ordered Hf₀.₅Zr₀.₅C (R3̄m, no. 166), B at the C position, 1 in 14 | DFT-PBEsol | density of states within about 0.4 eV of the Fermi level: 0.166 states/eV per atom
Ga2SeS (P3m1), sheet, 2 layers | HSE06@PBE | theoretical smallest direct gap: 2.495 eV
ordered Sc₀.₅In₀.₂₅Ga₀.₂₅N (R3̄m, no. 166) | DFT-PBEsol | lattice constant a: 3.179 Å | lattice constant c: 30.32 Å
PbFCl-type BaHCl, (1 0 0) slab, 11.1 Å film | PBE+D3 (remark: doubtful: it includes the strain energy of another functional's geometry) | surface energy: 0.59 J/m²
AlN (Fm-3m), O substituting for N, 1 in 16 | PBE+D3(BJ) | theoretical widest gap near the Fermi level: 4.347 eV | theoretical gap between filled and empty levels: 0.000 eV; vs measured: undoped AlN (2H, P63mc): band gap = 6.2 eV (direct)
SbNbS₄ (P2/m, no. 10), 2D form, 1 layer | r²SCAN+D3(BJ)-ATM+SOC (remark: doubtful: it includes the strain energy of another functional's geometry) | formation energy: -0.71 eV per atom
LaAlTa₂O₈ (C2, no. 5), neutral O monovacancy (site 2 of 4), 36-atom cell | DFT (r2SCAN) | largest shift of a host atom: 0.913 Å
V₃B₄ (Immm, no. 71), (1 0 0) slab, 5.9 Å film | DFT (LDA) | density of states within about 0.2 eV of the Fermi level: 0.539 states/eV per atom
RuIr (P4/mmm, no. 123) | DFT-PBE | volume: 14.1 Å³ per atom
In₂GaAl₉N₁₂ (P31m, no. 157) | DFT-PBEsol | density: 4.341 g/cm³ | mean distance to the nearest neighbour: 1.912 Å | lattice constant a: 5.516 Å | lattice constant c: 10.31 Å | mean distance from Ga to its 4 nearest neighbours: 1.924 Å | mean distance from In to its 4 nearest neighbours: 2.095 Å
YAuGe (Cmc2₁, no. 36), Zr at the Y position, 1 in 8 | DFT (r2SCAN) | density of states within about 0.4 eV of the Fermi level: 0.263 states/eV per atom
Ga₃AsSb₂ (P3m1, no. 156), (112̄0) slab, 8.5 Å film | DFT-PBEsol | surface energy: 0.54 J/m²
SiP, neutral Si on the P site (site 3 of 3) in a sheet, 36-atom cell | HSE06@PBE | theoretical gap between filled and empty levels: 1.032 eV | net spin moment of the cell: 1 μB | largest spin moment on one atom: 0.194 μB
NaMgF₃ (Pnma, no. 62), (1 0 0) slab, 8.2 Å film | DFT-PBE | ionization energy: 7.82 eV
Ag₃As (P6₃/mmc, no. 194), (0001) slab, 9.6 Å film | RPBE | density of states within about 0.2 eV of the Fermi level: 0.455 states/eV per atom
TiNbC₂ (P4/mmm, no. 123) | DFT-PBEsol | theoretical band gap: 0.00 eV
ordered Sn₀.₅Si₀.₅HfO₄ (Imm2, no. 44) | DFT-PBE | theoretical band gap: 2.49 eV
rock-salt NaI, neutral interstitial F atom, 32-atom cell | DFT-PBEsol (remark: doubtful: the moment doesn't fit the electron count, so bands are partly filled on this k-mesh) | theoretical widest gap near the Fermi level: 3.549 eV | theoretical gap between filled and empty levels: 0.000 eV; vs measured: undoped NaI (Fm-3m): band gap = 5.8 eV
B₃Al₂P₅ (Cm, no. 8), Zn at the Al position (site 1 of 2), 1 in 6 | DFT (LDA) (remark: doubtful) | net spin moment of the cell: 0.000 μB | largest spin moment on one atom: 0.000 μB
ordered Sn₀.₅Ge₀.₅S (P2₁/m, no. 11), 2D form, 1 layer | HSE06@PBE | theoretical band gap: 1.46 eV
SrSi₂ (I4₁/amd, no. 141), (1 1 0) slab, 7.7 Å film | DFT (LDA) | surface energy: 0.89 J/m²
LaBiI₆, 2D form | hybrid DFT (HSE06) | electron affinity: 3.46 eV
ordered Hf₀.₅Zr₃.₅C₃N (C2/m, no. 12) | r²SCAN+rVV10 (remark: doubtful: it includes the strain energy of another functional's geometry) | formation energy: -1.39 eV per atom
AlSe (C2/m, no. 12), 2D form, 4 layers | rev-vdW-DF2 | ionization energy: 5.12 eV
Cd2HgTe3 (Pm), In substituting for Cd (site 4 of 4), 1 in 8 | DFT (r2SCAN) | lattice constant a: 8.063 Å | lattice constant b: 4.682 Å | lattice constant c: 11.41 Å | mean distance from the doped site to its 4 nearest neighbours: 2.871 Å | change in volume per atom: 1.511 %
ordered Hf₀.₅Ti₀.₅N (Pmmn, no. 59), (0 0 1) slab, 12.5 Å film | DFT-PBE | surface energy: 2.69 J/m²
SnSb₂Te₄, 2D form | DFT-PBEsol | ionization energy: 4.86 eV
AgCuGa₂Se₄ (I4̄, no. 82), neutral Ga monovacancy (site 2 of 2), 32-atom cell, from the pure elements | DFT-PBE (remark: doubtful: it includes the strain energy of another functional's geometry) | formation energy: 2.39 eV
α-PbF₂ (Pnma, no. 62), (0 1 0) slab, 5.8 Å film | HSE06@PBE | ionization energy: 7.19 eV
CdHgBeTe₃ (P3m1, no. 156), (112̄0) slab, 4.5 Å film | SevenNet-l3i5+D3(BJ) (machine-learned potential) | surface energy: 0.27 J/m²
hcp Sc (P6₃/mmc, no. 194), (0001) slab, 20.3 Å film | PET-OMat-S (machine-learned potential) | surface energy: 1.07 J/m²
GaAl₅P₆ (Cm, no. 8) | HSE06@PBE | theoretical widest gap near the Fermi level: 2.743 eV | theoretical gap between filled and empty levels: 2.743 eV